{"formula": "BaV₁₀O₁₇", "sg": "C2/c", "case": "(001)-oriented surface", "xc": "r2SCAN+U", "adsorption energy of H on an anion [eV]": -0.71}